{"compound": "α-cristobalite SiO2(101) with 4.9 single silanols per nm²", "system": "band of the umbrella of CH3 bonded to N (mixed with the antisymmetric deformation of CH3 bonded to N; 6 modes per cell) at the reacting site after the step Hf-O-H* + Hf(NMe2)4 → Hf-O-Hf(NMe2)3* + HNMe2 (earlier: HfCl4 binds at O-H and loses Cl as HCl, then H2O replaces the grafted group's Cl with OH, releasing HCl (three times)), 1.6 nm² cell", "method": "r2SCAN+rVV10", "remark": "such values missed their lab check in r2SCAN+rVV10; the product may have lower forms", "lowest harmonic frequency in the band [cm-1]": 1419, "highest harmonic frequency in the band [cm-1]": 1456}